Simulation summary

compound  system  functional  adsorption-induced change in cell dipole moment, positive with the positive end outward [e Å]  work function change upon adsorption [eV]  ZPE correction to the adsorption energy [eV]  harmonic adsorption entropy at 250 °C and 1 bar [J/(mol K)]
bare W(110) surface  (tert-butylimido)tris(dimethylamido)tantalum adsorbed, in-plane cell area 1.13 nm²  r2SCAN+rVV10  1.08  -1.74  0.02  -309